First-principles data

At the r²SCAN on HSE06 geometries level, Mg on In's site next to Si on In's site in bixbyite In2O3 (space group Ia-3) (charge +1, spin 1/2, on the In site with 6 O at a mean 2.18 Å and the In site with 6 O at a mean 2.19 Å, about C1 symmetry, nucleus: Mg with 5 O at 2.06 to 2.15 Å, part of the defect, 2.13 Å from the atom with the most spin) (remark: a lower, rearranged state exists; the isotropic part lacks core polarization) shows an isotropic ²⁵Mg hyperfine coupling a of 2.24 MHz and an axial ²⁵Mg hyperfine coupling b (A∥ = a + 2b) of -0.21 MHz.
At the r²SCAN ΔSCF on r²SCAN+rVV10 geometries level, a surface O atom (bonded to 2 Hf, and to C of the adsorbate; 0.8 Å below the adsorbate-free surface's top heavy atom) beside intact adsorbed C2H2 on hydroxylated monoclinic HfO2(-111), with 2.3 terminal OH and 2.3 bridging OH per nm² (coverage 0.76 per nm²) (remark: its lab check passed, but had no case like this; a bond of the surface opens) shows a core-level O 1s binding energy (from the vacuum level of the adsorbate-free surface, calibrated to one measured line) of 536.70 eV, a core-level O 1s binding-energy shift (relative to the substrate's own line) of 1.50 eV, an initial-state part of the O 1s shift (relative to the substrate's own line) of 1.03 eV and a final-state (screening) part of the O 1s shift (relative to the substrate's own line) of 0.47 eV.
According to G0W0@ωB97X-D3(BJ)//ωB97X-D3(BJ), gaseous RuOCl4 (name: tetrachlorooxoruthenium) (remark: not checked against measurements) has a binding energy of occupied level 1 (counted from the highest, with levels of like energy grouped) of 10.9 eV, a binding energy of occupied level 2 (counted from the highest, with levels of like energy grouped) of 11.1 eV, a binding energy of occupied level 3 (counted from the highest, with levels of like energy grouped) of 11.6 eV, a binding energy of occupied level 4 (counted from the highest, with levels of like energy grouped) of 11.7 eV, a binding energy of occupied level 5 (counted from the highest, with levels of like energy grouped) of 12.2 eV and a binding energy of occupied level 6 (counted from the highest, with levels of like energy grouped) of 13.1 eV.
At the rev-vdW-DF2 level, an ordered monolayer of the amine C4H11N (R-NH2 → RNH2*, R = butyl) on clean β-Ga2O3(010) (4.37 × 10¹⁴ molecules/cm², 3 per cell) (remark: not checked against measurements; the uncoated surface has a lower, rebuilt form; includes a rearrangement of the surface) shows a reaction energy per molecule (from the uncoated surface and the gas, negative if favourable) of -1.86 eV and a reaction energy per area (from the uncoated surface and the gas, negative if favourable) of -8.1 eV/nm².